Computed values

When a C atom (bonded to 3 H and N; one of 8 alike) of intact adsorbed Hf(NMe2)4 on hydroxylated monoclinic HfO2(-111), with 2.3 terminal OH and 2.3 bridging OH per nm² (coverage 0.76 per nm²) is calculated with r²SCAN+rVV10 (remark: at best metastable, as a reacted form is lower), the shortest C–H bond is 1.08 Å, the longest C-H bond distance is 1.10 Å, the carbon–nitrogen bond length is 1.47 Å and the z coordinate relative to the highest non-hydrogen atom of the slab without adsorbate is 2.4 Å.
When gaseous ScF3 (name: scandium trifluoride) is calculated with ωB97M-V//ωB97X-D3(BJ), the AIE is 12.98 eV.
When CH3NCC(CH2)O adsorption on Ni-terminated δ-Ni2Si(100), axes ordered b < a < c is calculated with RPBE//rev-vdW-DF2 (remark: the same calculation in rev-vdW-DF2 missed its lab check), the formation energy (gas-phase reference states: CH4, H2O, NH3, H2) is 6.82 eV.
When an O atom (of a hydroxyl; neighbours Ga at 1.87 Å (which has 4 O), In at 2.21 Å (5 O); H at 0.978 Å; 0.98 Å from the defect) at interstitial H (charge -1; as a hydroxyl; nearest metals Ga at 2.5 Å, In at 2.7 Å, Ga at 3.2 Å, In at 3.2 Å and Ga at 3.5 Å) in a-InGaZnO (In:Ga:Zn = 2:2:1) is calculated with r²SCAN (remark: such values missed their lab check; a learned potential made the glass; it may ionize in a larger cell; metals trap two of the electrons, and in HSE06 such forms are almost never as stable as charge +1; includes a lasting rearrangement of the glass; the sign means little, as η is near 1), the ¹⁷O quadrupole coupling constant (C_Q) is -5.95 MHz and the electric-field-gradient (EFG) asymmetry η is 0.92.
We ran RPBE ΔSCF on r²SCAN+rVV10 geometries on a Zr atom (bonded to 4 N, and to N of the surface) of intact adsorbed Zr(NMe2)4 on pristine TiN(100) (coverage 0.86 per nm²) (remark: its lab check passed, but had no case like this; its calibration, in a metal, may not carry over; less sure for a transition metal in a compound) and found that its Zr 3d5/2 XPS peak position on a Fermi-referenced binding-energy scale calibrated with one measured line is 180.32 eV.
When Cr on Al's site in wurtzite AlN (P63mc) (in its lowest form at each charge) is calculated with r²SCAN (remark: not checked against measurements), the P_min (q = 0), lowest principal value of the elastic dipole tensor Pij (P > 0 for expansion) is 0.7 eV, the second-largest principal component of the elastic dipole tensor for charge state 0 (positive if the defect expands the lattice) is 3.2 eV and the largest principal value of the elastic dipole tensor in charge state 0 (positive for lattice expansion) is 7.5 eV.
When an interstitial Ru impurity in hydrogenated silicon nitride dielectric (amorphous SiN:H, [H] = 20 at.%) (charge 0, mean over cells' lowest sites) is calculated with r²SCAN (remark: not checked against measurements; the glass is a bond-switching model; the glass settled further in some cells), the dissolution energy relative to bulk Ru is 2.01 eV and the solution energy with a gas-phase Ru atom as reference is -4.26 eV.
When Al(CH3CH(CH2)CH3)3F/IrAl(110) (Al/Ir termination) is calculated with optB88-vdW//rev-vdW-DF2 (remark: the same calculation in rev-vdW-DF2 missed its lab check; a bond is so stretched that an adsorbate may be little more than its pieces), the E_form using solid Al and CH4, HF and H2 gases as references is 4.17 eV.
We ran LC-ωPBE-D3(BJ)/SMD//B3LYP-D4 on HF2⁻-induced Si–Si cleavage of Si(SiH3)F2-SiH3 in water (cluster model for Si) (3 further explicit waters, etchant at 1 mol/L, an alternative to the lowest path found, associative path) (remark: this method missed its lab check; the vibrations don't confirm a saddle) and found that its Δ‡G at 25 °C (greatest increase from the reactants or any preceding local minimum) is 79.5 kJ/mol.
When the reaction Ru(CO)5(g) + 3 [AlH(CH3)2]2(g) → RuAl6(s) + 5 CO(g) + 6 CH3(g) + 6 CH4(g) is calculated with ωB97M-V with measured sublimation enthalpies and rev-vdW-DF2's formation energy of the solid (remark: this method missed its lab check), the heat of reaction at 298 K (ΔH) is 8.46 eV.
We ran PBE0-D3(BJ) on gaseous W(CF3)Cl5 and found that its permanent dipole moment is 1.73 D, its energy of the highest-lying occupied molecular orbital is -8.59 eV, its theoretical H-L gap is 3.54 eV, its zero-point correction is 54.6 kJ/mol, its standard molar entropy at 298 K is 489 J/(mol K) and its harmonic frequency of the mode with the highest IR intensity is 1148 cm⁻¹.
When a free-standing 1.14 nm thick (100) film of Rh (Fm-3m) (6 atomic layers) is calculated with RPBE on rescaled r²SCAN geometries (remark: not checked against measurements), the per-atom excess energy E_exc vs. bulk (0 K) is 0.324 eV/atom and the energy relative to bulk, normalised to the nominal surface area (T = 0 K) is 2.10 J m-2.
We ran rev-vdW-DF2//r²SCAN+rVV10 on amorphous SiO2 with F (rearranged, 0.7 O replaced per nm², 2 F added per O removed) (1.45 nm² cell) (remark: one patch of a glass that a learned potential made) and found that its change in vacuum level on surface modification, aligned to the potential in the slab interior is -0.01 eV.
We ran ωB97M-V/SMD//B3LYP-D4 on the second transition state in the aqueous cleavage of the Si-N bond of Si(NHSiH3)3-NH2 (a cluster model of silicon nitride) by F⁻ (3 further explicit waters, etchant at 1 mol/L, associative path; at this point: H transfer) and found that its Si-N WBO (bond to leaving group) is 0.56, its IAO atomic charge at the Si centre is 1.73 e and its net atomic charge of the leaving N from IAO population analysis is -0.90 e.
When the surface dissociation step AlFI2* + * → AlI2* + F* on Al/Rh-terminated RhAl(110) is calculated with r²SCAN+rVV10//rev-vdW-DF2 (remark: the same calculation in rev-vdW-DF2 missed its lab check; only an estimate, as no saddle converged), the transition-state energy referenced to the vapor-phase reactant is -1.99 eV.
We ran r²SCAN on Zr on Al's site in RuAl (Pm-3m) and found that its defect relaxation volume (216-site supercell) is 8.9 Å^3, its distance from the point-defect atom to the closest ruthenium atom is 2.66 Å and its Bader net charge of the zirconium atom forming the defect is 1.59 e.
When the reaction Mo(CO)6 → Mo(CO)5* + CO at a full inhibitor layer of acetylacetone (enol) (bound by Hacac + NH2* → C5H7O2* + NH3; 3.4 per nm²), less one molecule per cell, on amorphous Si3N4 surface with 4.3 NH2 nm⁻² and 4.3 NH nm⁻² (1.16 nm² cell, gas at 10 Pa) is calculated with transition-state theory on HSE06-D3(BJ)//r²SCAN+rVV10 (remark: not checked against measurements; from a constrained structure, not a true saddle; its edge-sharing tetrahedra may be unusually reactive; one patch of a glass that a learned potential made; the slab has a lower form; with estimated vibrations), the common logarithm of the forward reaction rate coefficient (per second, from the adsorbed state) at 250 °C is -7.8.
We ran ωB97M-V//PBE0-D3(BJ) on the gas-phase reaction In(NEtMe) → In(NHMe) + C2H4 (remark: not checked against measurements) and found that its molar enthalpy of reaction, Δ_rH_m, at 298 K is 82.7 kJ/mol, its ΔGr at 298 K and 1 bar is 34 kJ/mol, its ΔGr at 500 K and 1 bar is 0.0 kJ/mol and its ΔGr at 700 K and 1 bar is -34 kJ/mol.
We ran LAK on r²SCAN geometries on an O vacancy holding one H (charge 0; as H on metal; the missing O was bonded to 3 Ga; nearest metals Ga at 1.8 Å, Ga at 2.0 Å, Ga at 2.3 Å, In at 2.9 Å and Zn at 3.1 Å) in a-InGaZnO (In:Ga:Zn = 1:4:1) (remark: not checked against measurements; a learned potential made the glass; the structure isn't a minimum in HSE06; this form is never the stable one in HSE06) and found that its rms width of the whole ESR spectrum from In, Ga and H hyperfine coupling is 522.8 mT, its standard deviation of the full EPR spectrum due to In, Ga and H hyperfine splittings excluding the largest-contributing nucleus is 11.8 mT and its spin delocalization (participation ratio, fraction of the ~170-atom cell) is 0.037.
We ran ωB97X-D3(BJ) on gaseous GeMe2Et⁺ (singlet, cation of: ethyldimethylgermanium) and found that its charge on the Ge atom from Hirshfeld population analysis (HPA) is 0.71 e, its Hirshfeld fragment charge per coordinated methyl group is 0.08 e and its net Hirshfeld charge on the Et ligand is 0.12 e.
We ran r²SCAN+rVV10 on wurtzite GaN with B on 16.7% of the cation sites ((0001) film at 0% biaxial strain, one quasi-random Ga40B8N48 cell, single domain) (remark: not checked against measurements) and found that its e31 is -0.41 C/m², its e15 is -0.22 C/m² and its e31,f piezoelectric coefficient of a substrate-clamped film is -0.40 C/m².
When an In atom (with a share of the trapped electrons; neighbours O at 2.12, 2.15 and 2.16 Å; nearest metal Zn at 3.12 Å; 3.01 Å from the defect) at interstitial H (charge -1; as a hydroxyl; nearest metals Zn at 2.6 Å, In at 2.7 Å, In at 2.8 Å, Zn at 2.9 Å and Zn at 2.9 Å) in amorphous In-Zn oxide (In:Zn = 1:3) is calculated with HSE06 ΔSCF on r²SCAN geometries (remark: not checked against measurements; a learned potential made the glass; it may ionize in a larger cell; metals trap two of the electrons, and in HSE06 such forms are almost never as stable as charge +1; without the cell's charged background, about 0.2 eV higher per unit of positive charge), the In 3d BE shift vs. mean In BE of the defect-free film is -0.93 eV.
When the aqueous cleavage of the Si-N bond of Si(NH2)2(OH)-NHSiH3 (a cluster model of silicon nitride) by water (helped by H2PO4⁻) (3 further explicit waters, etchant at 1 mol/L, associative path) is calculated with ωB97M-V/C-PCM//B3LYP-D4 (remark: this method missed its lab check; probably overstates the barrier, as another protonated group would leave first; ωB97M-V's Si-N barriers are far below those from measured etch rates), the Δ‡G at 25 °C (greatest increase from the reactants or any preceding local minimum) is 50.2 kJ/mol and the decadic logarithm of the Eyring–Polanyi rate per bond in s⁻¹ at 25 °C with etchant at 1 mol dm⁻³ is 4.0.
We ran r²SCAN+rVV10 on the band of the rock of CH3 bonded to Si (mixed with the antisymmetric Si-C stretch of CH3 bonded to Si; the 3rd highest in wavenumber of 3 such; 3 modes per cell) at the reacting site after the step Si-H* + SiMe3(NMe2) → Si-SiMe3* + HNMe2 on Si0.5Ge0.5(100)-(2×1), with one H on each dimer atom (1.2 nm² cell) (remark: one random arrangement of the alloy; the product may have lower forms) and found that its min. harmonic freq. in the band is 674 cm⁻¹ and its upper end of the band's harmonic frequency range is 694 cm⁻¹.
We ran HSE on Re substituting for In (Re_In) in indium phosphide InP (remark: a charge may not be stable) and found that its highest thermodynamically stable charge state is 2 e.
When a vacancy of In in InGaZnO4 (P2/m) (Ga and Zn ordered in rows, charge -1, spin 1, on the In site with 6 O at a mean 2.19 Å, about C2h symmetry, nucleus: Ga with 5 O at 1.87 to 2.17 Å, 3.7 Å from the atom with the most spin, mean of 4 alike) is calculated with HSE (remark: this charge is never the stable one; the isotropic part lacks core polarization), the ⁶⁹Ga principal hyperfine coupling constant (smallest in magnitude) is -1.06 MHz, the ⁶⁹Ga principal hyperfine coupling constant (second largest in magnitude) is -1.64 MHz and the largest-magnitude principal value of the ⁶⁹Ga hyperfine tensor is -1.69 MHz.
We ran ωB97X-D3(BJ) on gaseous Si(OH)3⁻ (singlet, anion of: trihydroxosilicon) and found that its zero-point vibrational energy (ZPVE) is 1.118 eV, its lowest harmonic wavenumber ν̃_min is 146 cm⁻¹ and its harmonic wavenumber of the highest-frequency mode is 3911 cm⁻¹.
When Al self-diffusion along the coincidence interface of Al(111) with Al2-terminated α-Al2O3(0001) (matched at 3:1 surface cells, rotated by 30°, Al2O3 strained by 2.8% and 2.8%) is calculated with RPBE (remark: the same calculation in r2SCAN missed its lab check; an idealized interface; the interface's composition is only metastable; a lower structure of the clean boundary exists), the migration activation energy of Al monovacancies along [-101] is 0.43 eV, the migration activation energy of Al monovacancies along [1-21] is 0.43 eV, the activation energy for Al self-interstitial migration along [-101] is 0.20 eV and the activation energy for Al self-interstitial migration along [1-21] is 0.20 eV.
We ran r²SCAN on solute Hf atoms in Ru (P63/mmc, hexagonal) (remark: this method missed its lab check on differences between solutes) and found that its equilibrium vacancy-mechanism diffusion activation energy Q, measured from its lowest-energy site is 4.75 eV.
We ran PBEsol ΔSCF on r²SCAN+rVV10 geometries on a Ti atom (in Cl2Ti; bonded to 2 Cl, and to 2 O and Mo of the surface) of reacted TiCl4 (split into Cl2Ti (on Mo and O) and 2 × Cl (on Mo)) on p(2×1)-O/Mo(110) (0.5 ML, threefold hollow) (coverage 0.89 per nm²) (remark: its lab check passed, but had no case like this; its calibration, in a metal, may not carry over; other products may be lower; less sure for a transition metal in a compound) and found that its Ti 2p3/2 XPS peak position on a Fermi-referenced binding-energy scale calibrated with one measured line is 455.44 eV.
When the gas-phase reaction Cu(hfac)(NH3) → Cu(hfac) + NH3 (hfac: hexafluoroacetylacetonato) is calculated with CCSD(T)//PBE0-D3(BJ), the ΔH_diss(298 K) of the bond is 141.8 kJ/mol.
When polar o-HfO2 with 18.8% of the cations replaced by Y and 4.69% of the O sites left vacant as compensation (stress-free, one quasi-random Hf26Y6O61 cell) is calculated with r²SCAN+rVV10 (remark: not checked against measurements; the polar phase is strongly distorted), the tr(ε∞)/3 is 4.54.